crystal; symmetry; system; method; remark; result; expt.
Tl2SbBi; Ima2; -; PET-OMat-S (machine-learned potential); -; "largest normal-mode wavenumber at the simulation cell's Brillouin-zone center 124.4 cm-1; ΔE relative to the P-4m2 configuration 0.649 meV atom⁻¹"; -
PbHgTe2; C2; -; MACE-MPA-0 (machine-learned potential); -; "largest normal-mode wavenumber at the simulation cell's Brillouin-zone center 131.7 cm-1; ΔE relative to the C2/m configuration -1.303 meV atom⁻¹"; -
Ge2SnSSe2; C2; C2 ordered phase, 56% dissimilar pairs; PBEsol; doubtful: it relaxed to a cell whose proportions differ from the given one's by over 8%; "largest normal-mode wavenumber at the simulation cell's Brillouin-zone center 213.0 cm-1; ΔE relative to the Imm2 configuration -4.132 meV atom⁻¹"; -
ErTl3; Pm-3m; -; MACE-MPA-0 (machine-learned potential); -; largest normal-mode wavenumber at the simulation cell's Brillouin-zone center 95.67 cm-1; -
CrNi2Al; P42/mmc; -; SevenNet-0 (machine-learned potential); -; "largest normal-mode wavenumber at the simulation cell's Brillouin-zone center 380.4 cm-1; ΔE relative to the Fm-3m configuration 102.7 meV atom⁻¹"; -
PtPdSb4; Fd-3m; -; PET-MAD-S 1.6 (machine-learned potential); -; "largest normal-mode wavenumber at the simulation cell's Brillouin-zone center 131.0 cm-1; ΔE relative to the P4/mmm configuration -0.200 meV atom⁻¹"; -
LiGa3; Pm-3m; -; MACE-MPA-0 (machine-learned potential); -; largest normal-mode wavenumber at the simulation cell's Brillouin-zone center 275.4 cm-1; -
AuAgF6; P-3; -; SevenNet-l3i5+D3(BJ) (machine-learned potential); doubtful: it relaxed to a cell whose proportions differ from the given one's by over 8%; "largest normal-mode wavenumber at the simulation cell's Brillouin-zone center 477.9 cm-1; ΔE relative to the R-3 configuration 54.74 meV atom⁻¹"; -
Na2ZnSnSe4; Fmm2; -; MACE-MPA-0 (machine-learned potential); -; "largest normal-mode wavenumber at the simulation cell's Brillouin-zone center 240.9 cm-1; energy relative to the I-42m ordering with 100% unlike pairs 13.88 meV atom⁻¹"; -
CaZrO3 (calcium zirconium oxide); Cmcm; -; MACE-MPA-0+D3(BJ) (machine-learned potential); -; largest normal-mode wavenumber at the simulation cell's Brillouin-zone center 770.6 cm-1; -
NaBaAgHfS4; P-42c; -; MACE-MPA-0 (machine-learned potential); -; "largest normal-mode wavenumber at the simulation cell's Brillouin-zone center 357.7 cm-1; ΔE relative to the I-4 configuration 7.653 meV atom⁻¹"; -
TiOsPb; Cmcm; -; PET-OMat-S (machine-learned potential); -; largest normal-mode wavenumber at the simulation cell's Brillouin-zone center 257.3 cm-1; -
Sr2ZrPbO6; Pmna; -; PBEsol; -; "largest normal-mode wavenumber at the simulation cell's Brillouin-zone center 750.5 cm-1; ΔE relative to the C2/m configuration 3.148 meV atom⁻¹"; -
CsRbSnI6; P4/nmm; -; PBEsol; -; "largest normal-mode wavenumber at the simulation cell's Brillouin-zone center 159.0 cm-1; ΔE relative to the F-43m configuration -0.402 meV atom⁻¹"; -
Pd2CuGe; Pmmn; -; PET-OMat-S (machine-learned potential); -; largest normal-mode wavenumber at the simulation cell's Brillouin-zone center 203.7 cm-1; -
Rb2I3BrF2; Cmcm; Amm2 ordered phase, 50% dissimilar pairs; PET-MAD-S 1.6+D3(BJ) (machine-learned potential); -; "largest normal-mode wavenumber at the simulation cell's Brillouin-zone center 308.2 cm-1; ΔE relative to the I4mm configuration -5.156 meV atom⁻¹"; -
Cr2TiW2N5; P-6m2; P-6m2 ordered phase, 10% dissimilar pairs; PET-OMat-S (machine-learned potential); -; "largest normal-mode wavenumber at the simulation cell's Brillouin-zone center 627.9 cm-1; energy relative to the P3m1 ordering with 10% unlike pairs -0.082 meV atom⁻¹"; -
MnO (manganese monoxide); R-3m; biaxially strained by -2.4% in the (0001) plane; r2SCAN; -; "largest normal-mode wavenumber at the simulation cell's Brillouin-zone center 498.8 cm-1; maximum local spin moment 4.433 Bohr magnetons; strain energy 11.50 meV atom⁻¹; mean in-plane stress σ∥ (positive = tensile) -7.682 GPa"; unstrained MnO (NaCl type, rhombohedrally distorted, R-3m): ordered moment = 4.7 μB (for Mn)
VO2 (vanadium(IV) oxide); I41/a; at the lattice parameters of NbO2; r2SCAN; -; largest normal-mode wavenumber at the simulation cell's Brillouin-zone center 760.0 cm-1; -
PbVO2H; P4/mmm; -; SevenNet-l3i5 (machine-learned potential); doubtful: it relaxed to a cell whose proportions differ from the given one's by over 8%; largest normal-mode wavenumber at the simulation cell's Brillouin-zone center 892.5 cm-1; -
Cu4S; P-421c; -; SevenNet-l3i5 (machine-learned potential); doubtful; largest normal-mode wavenumber at the simulation cell's Brillouin-zone center 261.8 cm-1; -
ZrPtS4; C2/m; -; MACE-MPA-0+D3(BJ) (machine-learned potential); -; "largest normal-mode wavenumber at the simulation cell's Brillouin-zone center 318.5 cm-1; ΔE relative to the P2/m configuration -20.83 meV atom⁻¹"; -
Y2NiO4; I4/mmm; -; HISS; -; "largest normal-mode wavenumber at the simulation cell's Brillouin-zone center 875.4 cm-1; maximum local spin moment 1.661 Bohr magnetons"; -
TlInCuCl2Br2; Cmmm; -; PET-MAD-S 1.6 (machine-learned potential); -; "largest normal-mode wavenumber at the simulation cell's Brillouin-zone center 275.5 cm-1; ΔE relative to the Cmcm configuration -0.660 meV atom⁻¹"; -